{"compound": "orthorhombic Al₂Cu₂PtRu₃", "space_group": "Fmmm", "method": "DFT-r2SCAN", "remark": "doubtful: the cell and its end members may not have kept one structure", "energy of mixing from Pt2CuAl and Ru2CuAl in the P4/mmm structure [meV/atom]": 15.80}